Calculated properties

## m-HfO2, V(O) center, oxygen site having 4 hafnium neighbours, mean distance 2.20 Å, excess of spin-up over spin-down worth 0 μB at charge 0 and 1 μB at charge -1
HSE06 + one-dimensional multiphonon theory results
remark: from an extrapolated curve; such values missed their lab check badly, and real capture can be far faster
direct nonradiative multiphonon electron capture cross section at room temperature, initial charge state 0: 2.4e-15 cm²
direct nonradiative multiphonon electron capture cross section at T = 150 K, initial charge state 0: 2.9e-15 cm²
direct nonradiative multiphonon electron capture cross section at T = 450 K, initial charge state 0: 2.2e-15 cm²
direct multiphonon rate coefficient for electron capture at room temperature into the defect with initial charge q = 0: 2.3e-08 cm³/s
Eσ for electron capture near 300 K, initial charge state q = 0: -0.01 eV

## wurtzite AlN (P63mc), V(Al) center, total magnetization (μB): 2 for q = +1, 3 for q = 0
DD-r²SCAN + one-dimensional multiphonon theory with HSE06 coupling results
remark: may be a broken-symmetry spin state; such values missed their lab check badly, and real capture can be far faster
direct non-radiative multiphonon capture cross-section for holes at room temperature, defect initially in charge state 0: 1.6e-17 cm²

## alpha-quartz SiO2 (P3221), Ga(Si) center, total magnetization (μB): 1 for q = 0, 0 for q = -1
r²SCAN + one-dimensional multiphonon theory with HSE06 coupling results
remark: from an extrapolated curve; other routes probably dominate; near or past the s-wave limit, so it only shows fast capture; such values missed their lab check badly, and real capture can be far faster
direct non-radiative multiphonon capture cross-section for holes at room temperature, defect initially in charge state -1: 1.7e-13 cm²

## 4H-SiC, Ag(Si) center, Si_h site, net magnetic moment 2 μB when the charge is +1 and 3 μB when it is 0
HISS + one-dimensional multiphonon theory with HSE06 coupling results
remark: such values missed their lab check badly, and real capture can be far faster
direct non-radiative multiphonon capture cross-section for holes at room temperature, defect initially in charge state 0: 5.4e-15 cm²

## beta-Si3N4 (P63/m), Si on N's site, on the N site with 3 Si neighbours at a mean 1.73 Å, net spin 1 μB at charge 0 and 0 μB at charge -1, in a metastable form at charge -1
DD-r²SCAN + one-dimensional multiphonon theory with HSE06 coupling results
remark: one charge is never the lowest (negative U); depends on where the coupling is taken; such values missed their lab check badly, and real capture can be far faster
direct nonradiative multiphonon electron capture cross section at room temperature, initial charge state 0: 9e-21 cm²

## diamond cubic Si, Mn(i) center, total magnetization (μB): 5 for q = +2, 4 for q = +1
HISS + one-dimensional multiphonon theory with HSE06 coupling results
remark: the carrier changes its orbital on the way; other routes probably dominate; such values missed their lab check badly, and real capture can be far faster
direct non-radiative multiphonon capture cross-section for holes at room temperature, defect initially in charge state +1: 6.9e-22 cm²

## wurtzite GaN (P63mc), Li on Ga's site, net spin 2 μB at charge 0 and 1 μB at charge -1
HISS + one-dimensional multiphonon theory with HSE06 coupling results
remark: from an extrapolated curve; near or past the s-wave limit, so it only shows fast capture; such values missed their lab check badly, and real capture can be far faster
direct non-radiative multiphonon capture cross-section for holes at room temperature, defect initially in charge state -1: 4.6e-13 cm²

## alpha-Al2O3 (R-3c), interstitial Rh, net spin 0 μB at charge +3 and 1 μB at charge +2, in a metastable form at charge +2
r²SCAN + one-dimensional multiphonon theory with HSE06 coupling results
remark: from an extrapolated curve; other routes probably dominate; such values missed their lab check badly, and real capture can be far faster
direct nonradiative multiphonon electron capture cross section at room temperature, initial charge state +3: 1.4e-21 cm²

## monoclinic ZrO2 (P21/c), interstitial H, net spin 0 μB at charge +1 and 1 μB at charge 0
HSE06 + one-dimensional multiphonon theory results
remark: one charge is never the lowest (negative U); from an extrapolated curve; near or past the s-wave limit, so it only shows fast capture; such values missed their lab check badly, and real capture can be far faster
direct nonradiative multiphonon electron capture cross section at room temperature, initial charge state +1: 1.4e-13 cm²
direct nonradiative multiphonon electron capture cross section at T = 150 K, initial charge state +1: 1.9e-13 cm²
direct nonradiative multiphonon electron capture cross section at T = 450 K, initial charge state +1: 1.3e-13 cm²
direct multiphonon rate coefficient for electron capture at room temperature into the defect with initial charge q = +1: 9.4e-07 cm³/s
Eσ for electron capture near 300 K, initial charge state q = +1: -0.01 eV

## beta-Ga2O3 (C2/m), As(O) center, at the O site with 3 Ga neighbors (average distance 1.87 Å), spin moment 1 μB in the +2 charge state and 0 μB in the +1 charge state, with the +2 charge state in a metastable structure
HSE06 + one-dimensional multiphonon theory results
remark: one charge is never the lowest (negative U); the carrier changes its orbital on the way; the host also self-traps holes; from an extrapolated curve; the repulsion is overstated; such values missed their lab check badly, and real capture can be far faster
direct non-radiative multiphonon capture cross-section for holes at room temperature, defect initially in charge state +1: 1.1e-19 cm²
direct non-radiative multiphonon capture cross-section for holes at 150 K, defect initially in charge state +1: 3.8e-21 cm²
direct non-radiative multiphonon capture cross-section for holes at 450 K, defect initially in charge state +1: 5.3e-19 cm²
direct multiphonon rate coefficient for hole capture at room temperature into the defect with initial charge q = +1: 6.9e-13 cm³/s
apparent activation energy Eσ for hole capture at charge +1, from the cross-section near 300 K: 0.11 eV

## c-BN, O(N) center, total magnetization (μB): 1 for q = 0, 0 for q = -1
r²SCAN + one-dimensional multiphonon theory with HSE06 coupling results
remark: one charge is never the lowest (negative U); from an extrapolated curve; other routes probably dominate; such values missed their lab check badly, and real capture can be far faster
direct non-radiative multiphonon capture cross-section for holes at room temperature, defect initially in charge state -1: 6.3e-23 cm²

## cubic ZnS, Sn(Zn) center, total magnetization (μB): 0 for q = +2, 1 for q = +1
DD-r²SCAN + one-dimensional multiphonon theory with HSE06 coupling results
remark: from an extrapolated curve; other routes probably dominate; such values missed their lab check badly, and real capture can be far faster
direct nonradiative multiphonon electron capture cross section at room temperature, initial charge state +2: 2.1e-19 cm²